Calculated properties

## Rh(CH2CHCH2)(CO)2(ads) → Rh(CH2CHCH)(CO)2(ads) + H(ads) on Si-terminated RhSi(011) (MnP type, axes b < a < c)
optB88-vdW//rev-vdW-DF2 results
remark: the same calculation in rev-vdW-DF2 missed its lab check; a lower path, on which other bonds change too, may exist
reaction barrier measured from the adsorbed reactant: 1.40 eV
apparent activation energy relative to the gas-phase reactant: -1.33 eV

## the reaction CH2CN* → CHCN* + H* on N/Ti-terminated TiN(100)
r2SCAN+rVV10//rev-vdW-DF2 results
remark: the same calculation in rev-vdW-DF2 missed its lab check
reaction barrier measured from the adsorbed reactant: 1.79 eV